Calculated properties

Calculations on YMn6Sn6 (P6/mmm) with r2SCAN meta-GGA yield a calculated band gap of 0.00 eV.